Zn$_2$Mg$_5$O$_7$ [#12] by TPSS (remark: doubtful) => orientationally averaged effective hole mass (harmonic average) 1.099 m0
ZnMg$_5$O$_6$ [#12], +2.4% biaxial strain in the (001) plane, other dimensions held by PBE+D3 (remark: doubtful) => orientationally averaged effective hole mass (harmonic average) 2.181 m0
ordered Hf$_{0.5}$Ti$_{0.5}$O$_2$ [#8] by DFT-PBE (remark: doubtful) => orientationally averaged effective hole mass (harmonic average) 4.309 m0
ordered ScIn$_{0.5}$Al$_{0.5}$O$_3$ [#187], on the lattice of Sc2YAlO6 by DFT-PBEsol => orientationally averaged effective hole mass (harmonic average) 1.207 m0